DFT results

formula, case, functional, remark, potential energy change at 34.1 fs [eV], potential energy change at 58.4 fs [eV], potential energy change at 92.4 fs [eV], potential energy change at 174.7 fs [eV], potential energy change at 221.2 fs [eV], potential energy change at 263.2 fs [eV]
Cl/Si₀.₅Ge₀.₅(100)-(2×1) at a coverage of 1 Cl per dimer atom, "one impact of a neutral 50 eV Ar atom, impinging along the normal, aimed 0.1 Å from the highest Si, with the line 0.64 Å from an Cl atom 1.9 Å over the top and 0.10 Å from an Si atom in the top level, surface at 0 K, depths below the host's highest atom (above it negative)", r2SCAN molecular dynamics, "one trajectory, not a mean", 4.40, 15.44, 22.45, 26.97, 26.03, 25.48